First-principles data

Compound & Symmetry & Case & Theory & Remark & Result \\
\hline
monoclinic HfO$_{2}$ & P2$_{1}$/c & C at the O position paired with La at the Hf position & HSE06 & the host may rearrange around C_O–La_Hf(+5); C_O–La_Hf(+5) may not be converged & total magnetisation (charge state +5) 0 μ_B \\
4H-SiC & - & Ga at the Si position paired with O at the C position & HSE06 & - & total magnetisation (charge state +1) 0 μ_B; total magnetisation (charge state 0) 1 μ_B; total magnetisation (charge state -1) 0 μ_B \\